HSE06 ΔSCF on r²SCAN+rVV10 geometries run on β-Si3N4(0001) surface with 6.0 NH2 and 6.0 NH groups per nm², surface N atom (bonded to H and Si, and to V of the adsorbate; donating an H bond to N; level with the adsorbate-free surface's top heavy atom) beside the adsorbed product of the step N-H* + VOCl3 → N-VOCl2* + HCl, θ = 0.67 nm⁻² (remark: its lab check passed, but had no case like this; the product may have lower forms; less sure, as electrons probably drifted into a level that the hole pulls down) finished: N 1s BE (vs. E_vac of the adsorbate-free surface, one-point calibration to experiment) = 401.77 eV, ΔEB(N 1s) relative to the substrate line = 1.33 eV